{"formula": "Ca4V3O7", "sg": "No. 71", "xc": "r2SCAN+U", "total magnetic moment per atom [μB/atom]": 0.0}
{"formula": "Bi2CoMnO6", "sg": "No. 146", "xc": "r2SCAN+U", "total magnetic moment per atom [μB/atom]": 0.6}